Task: estimate the r2SCAN result for Pt3RhCu2Al6 in I4mm.
Answer: formation energy per atom -0.77 eV/atom

Task: estimate the PBEsol result for In2RuZr6 in P-62m, hexagonal (remark: without LO-TO splitting).
Answer: highest optical phonon frequency at Γ 201 cm^-1